CuMg₅Pt₆ in Immm by r²SCAN -> Pt 5d PDOS per atom integrated over occupied states 9.4, Pt 5d-band center vs. E_F (occupied states) -3.17 eV, Cu 3d PDOS per atom integrated over occupied states 9.8, Cu 3d-band center vs. E_F (occupied states) -2.35 eV
La₅RuTe₂ in Pbam by r²SCAN+rVV10 -> reflectivity at 450 nm 37 %, reflectivity at 550 nm 48 %, reflectivity at 633 nm 50 %, reflectivity at 650 nm 50 %